Calculations on CuRuZnZr (Pmmm, no. 47) with PBEsol yield a DOS within ~0.2 eV of E_F of 0.685 states/eV per atom, a mean magnitude of the group velocity on the Fermi surface of 3.772 10⁵ m/s, a Voigt–Reuss–Hill shear modulus of 48.88 GPa, an aggregate Young's modulus Y (VRH) of 133.4 GPa, an unscreened plasma energy averaged over polarisation directions of 4.779 eV and a ρ × λ (directional average) of 9.807 10⁻¹⁶ Ω m².
Calculations on PbCdSn2Te4 (P2/m) with PBEsol (remark: without LO-TO splitting) yield a maximum zone-center phonon frequency (no LO-TO splitting) of 118 1/cm.
Calculations on CoGa4Ge4Ni3 (I-42m, no. 121) (uniaxial strain ε = -3.6% along [110]) with LDA yield a calculated energy gap of 0.00 eV.
Calculations on HfZrIn (P4/nmm) (-3.6% biaxial strain in the (110) plane, other dimensions held) with r2SCAN+SOC yield a calculated energy gap of 0.00 eV.
Calculations on Au2Pt3 (R-3m, no. 166) with BLYP (remark: doubtful: it includes the strain energy of another functional's geometry) yield an E_form of 0.12 eV per atom.
Calculations on LuO8PSbY (I-4m2, no. 119) (at the lattice parameters of YLuPAsO8) with r2SCAN yield a calculated direct gap E_g,dir of 4.023 eV.
With HSE06, we obtain for CGe2Pb4Si (I-42m, no. 121) a cell volume per atom of 27.4 A^3/atom.
Calculations on Ni3PdPt4Si4 (I-42m, no. 121) with r2SCAN yield a cell volume per atom of 13.1 A^3/atom.
With LAK, we obtain for Ga5PAs3Sb (Imm2) a calculated direct gap E_g,dir of 1.101 eV.
Calculations on F6NO2Pt (Cmmm, no. 65) (pressurized to 1.5 GPa) with rVV10 yield a net spin moment of 0.10 μB per atom.
Calculations on AlCuRu (I4mm, no. 107) with r2SCAN yield a theoretical density of 8.197 g/cc, an average nearest-neighbor distance of 2.539 angstrom, a length of lattice vector a of 2.994 angstrom, a c-axis lattice parameter of 8.661 angstrom and a ⟨d_NN⟩ (Ru site, 12-fold coordination) of 2.691 angstrom.
Calculations on Al2GaSb3 (P31m, no. 157) with PBEsol (remark: without LO-TO splitting) yield a maximum zone-center phonon frequency (no LO-TO splitting) of 315 1/cm.
With r2SCAN, we obtain for Ag2AuF6Na3 (C2/m, no. 12) (biaxially strained by -1.6% in the (001) plane) a lowest zone-center optical phonon frequency (negative if imaginary) of 52.59 1/cm, a mean high-frequency relative permittivity of 3.297 and a long-wavelength refractive index n_∞ averaged over polarisation directions of 1.816.
Calculations on CrRu3 (Pm-3m) with SevenNet-l3i5 (machine-learned potential) yield a lowest zone-center optical phonon frequency (negative if imaginary) of 71.43 1/cm.
Calculations on ordered In0.2Ga0.6Al0.2Sb (Imm2, no. 44) with PBEsol yield a Voigt–Reuss–Hill shear modulus of 27.64 GPa, an aggregate Young's modulus Y (VRH) of 69.93 GPa, a Voigt-Reuss-Hill Poisson ratio ν_VRH of 0.265, an empirical Vickers hardness estimate of 4.173 GPa, a longitudinal wave speed c_L in a polycrystal of 4.024 km s⁻¹ and a polycrystalline transverse sound velocity of 2.275 km s⁻¹.
With MACE-MPA-0 (machine-learned potential), we obtain for LuNiZn4 (P-6m2) a cell volume per atom of 15.5 A^3/atom.
With HSE06, we obtain for chalcopyrite silver gallium telluride (shear strain of +1.2% between the [100] and [001] directions) an average nearest-neighbor distance of 2.680 angstrom, a minimum distance from Ag to its nearest neighbors of 2.798 angstrom and a longest Ag–neighbour distance in the first coordination sphere of 2.801 angstrom.
Calculations on Ca3Pb2SnTe6 (C2/m, no. 12) with PET-OMat-S (machine-learned potential) yield a bulk elastic modulus of 40 GPa.
Calculations on AuGa3Sr2 (P-6m2, no. 187) with MS-PBEl yield an E_form of -0.58 eV per atom.
With PBEsol, we obtain for ZrTi5AgIn (Pmm2) a longitudinal wave speed c_L in a polycrystal of 5.509 km s⁻¹, a polycrystalline transverse sound velocity of 3.008 km s⁻¹ and a Debye temperature derived from elastic moduli of 384.6 K.
With PBEsol, we obtain for AlAs3Ga3N (Pm, no. 6) a lowest zone-center optical phonon frequency (negative if imaginary) of 66.44 1/cm.
Calculations on Bi4Se2S (R-3m) with BEEF-vdW yield a DOS within ~0.2 eV of E_F of 0.138 states/eV per atom.
Calculations on Sb4SSe3Te2 (R3m) with rVV10 yield a cell volume per atom of 29.5 A^3/atom.
Calculations on In2O7Ti2 (C2/m, no. 12) with PBEsol yield an E_form of -2.42 eV per atom.